Computed values

crystal; space group; case; functional; remark; result
GaN; P63mc; cleavage through a sheet of interstitial O in the (10-10) plane, wurtzite structure, 1.51 O per nm² or 1 per 4 primitive cells of the plane, neutral cell, cut between atomic planes 1.84 Å apart, with Ga and N outermost on both sides; r²SCAN; -; "rigid separation energy (at a rigid opening of 0.25 Å) 0.468 J/m²; rigid separation energy (at a rigid opening of 0.45 Å) 1.132 J/m²; rigid separation energy (at a rigid opening of 0.65 Å) 1.812 J/m²; rigid separation energy (at a rigid opening of 0.9 Å) 2.546 J/m²; rigid separation energy (at a rigid opening of 1.4 Å) 3.510 J/m²; rigid separation energy (at a rigid opening of 2.2 Å) 4.132 J/m²"
Mo; Im-3m; cleavage through a sheet of Ge on Mo sites in the (100) plane, 2.52 Ge per nm² or 1 per 4 primitive cells of the plane, neutral cell, cut between atomic planes 1.58 Å apart; r²SCAN; r2SCAN probably overstates the clean faces' magnetism; "rigid separation energy (at a rigid opening of 0.25 Å) 0.433 J/m²; rigid separation energy (at a rigid opening of 0.45 Å) 1.113 J/m²; rigid separation energy (at a rigid opening of 0.61 Å) 1.730 J/m²; rigid separation energy (at a rigid opening of 0.65 Å) 1.886 J/m²; rigid separation energy (at a rigid opening of 0.9 Å) 2.828 J/m²; rigid separation energy (at a rigid opening of 1.4 Å) 4.345 J/m²"
TaN; P-6m2; (10-10) cleavage with V replacing Ta atoms at the fracture plane, WC-type, V at 2.95 atoms/nm² (1 per 4 primitive cells of the plane), neutral cell, cleavage between planes 1.70 Å apart, N outermost on one fracture face and Ta on the other; r²SCAN; r2SCAN probably overstates the clean faces' magnetism; "rigid separation energy (at a rigid opening of 2.2 Å) 6.126 J/m²; rigid separation energy (rigidly separated, far apart) 6.519 J/m²"
CoSi2; Fm-3m; (111) cleavage with Cr replacing Co atoms at the fracture plane, fluorite prototype, 2.05 Cr/nm² or 1 per 4 primitive cells in the plane, uncharged cell, cleavage between planes with d = 1.53 Å, Si outermost on both fracture surfaces; r²SCAN; -; "rigid separation energy (at a rigid opening of 0.25 Å) 0.396 J/m²; rigid separation energy (at a rigid opening of 0.45 Å) 0.972 J/m²; rigid separation energy (at a rigid opening of 0.65 Å) 1.540 J/m²; rigid separation energy (at a rigid opening of 0.9 Å) 2.135 J/m²; rigid separation energy (at a rigid opening of 1.4 Å) 2.857 J/m²; rigid separation energy (at a rigid opening of 2.2 Å) 3.177 J/m²"